Pt2Te3 (R-3m, No. 166)
functional: r2SCAN+rVV10
magnetization M: 0.00 μB/atom

Ni3Pd4 (C2/m), (31-1) surface
functional: r2SCAN
surface formation energy: 1.55 J m-2